Simulation summary

vdW-DF-cx predicts that Fe2Pt3Ni3 [P4mm] has a density of electronic states g(E) within roughly 0.4 eV on either side of the Fermi level of 0.958 states/eV per atom, a spin polarisation near the Fermi level of -47.85 % and a highest spin moment of any atom of 3.070 Bohr magnetons.

DFT-LDA gives the (100) surface of In2GaAl3As6 [C2/m] (13.6 Å film) a density of electronic states g(E) within roughly 0.2 eV on either side of the Fermi level of 0.304 states/eV per atom.

DFT (PBE) gives GaAlNP [P3m1] (remark: doubtful) a Hill-averaged shear modulus G_H of 54.69 GPa, a Hill Young's modulus E_H of 140.7 GPa, a stiffness matrix element C11 of 178.6 GPa, a stiffness matrix element C12 of 81.33 GPa, a stiffness matrix element C13 of 61.51 GPa and a stiffness matrix element C33 of 223.4 GPa.

DFT (PBE) predicts that a (110)-oriented FeCu surface [P4/mmm] (3.5 Å thick film) has a workfunction of 4.29 eV.

PBE+D3(BJ) predicts that neutral antisite Te on the Se sublattice in TaNbSe2Te2 [P-6m2] (supercell of 24 atoms) has an average nearest-neighbor outward relaxation at the defect site of 0.108 angstrom and a largest displacement magnitude among host-lattice atoms of 0.115 angstrom.

HSEsol predicts that an isolated sheet of BP [P6_3/mmc] (5-layer) has an EA of 5.18 eV.

DFT (PBEsol) predicts that a (11-20)-oriented NaBiSSe surface [R3m] (8.2 Å thick film) has an ionization energy of 4.83 eV.

DFT (PBE) predicts that the (10-10) surface of AuCuSn2 [P-3m1] (11.2 Å film) has a surface energy σ of 0.62 J/m2.

DFT (PBE) gives S on the N site in Hf2Mo2CN [Cmmm] (substituted fraction x = 1/4) a density of electronic states g(E) within roughly 0.4 eV on either side of the Fermi level of 0.623 states/eV per atom.

DFT (PBEsol) gives ordered Mg0.8Cd0.2S [I-4m2] an effective mass of electrons of 0.25 m_0.

r2SCAN meta-GGA gives S on the N site (next to 3 Hf and 3 Nb) in HfTaNb2N4 [P3m1] (substituted fraction x = 1/16) a density of electronic states g(E) within roughly 0.4 eV on either side of the Fermi level of 0.248 states/eV per atom.

DFT (PBE) gives Ge on the Bi site in BiPO5 [Cc] (substituted fraction x = 1/6) a total magnetic moment per cell of 1 Bohr magnetons and a highest spin moment of any atom of 0.094 Bohr magnetons.